Ta4P5 in I4/m by SevenNet-l3i5 (machine-learned potential) (remark: without LO-TO splitting) -> top zone-centre optical mode 462 1/cm
RuZrWN2 in R3m by PET-OMat-S (machine-learned potential) (remark: without LO-TO splitting) -> top zone-centre optical mode 584 1/cm